Simulation summary

[r2SCAN+rVV10] hydroxylated monoclinic HfO2(-111), with 2.3 terminal OH and 2.3 bridging OH per nm², C atom (in C3H9Si; bonded to 3 H and Si; one of 3 alike) of reacted SiMe3F (split into C3H9Si (on O) and F (on Hf)), coverage 0.76 per nm² (remark: other products may be lower): internuclear distance of the carbon-hydrogen bond = 1.09 Å, internuclear distance of the carbon-silicon bond = 1.86 Å, vertical offset Δz from the highest non-H atom of the pre-adsorption surface = 2.4 Å
[r2SCAN+rVV10] bare β-Si3N4(0001), C atom (in C4H9Si; bonded to 3 H and Si) of reacted SiMe4 (split into C4H9Si (on Si) and 3 × H (on N)), coverage 0.67 per nm² (remark: the surface is metastable, as it has a lower form; other products may be lower): internuclear distance of the carbon-hydrogen bond = 1.09 Å, internuclear distance of the carbon-silicon bond = 1.88 Å, vertical offset Δz from the highest non-H atom of the pre-adsorption surface = 3.8 Å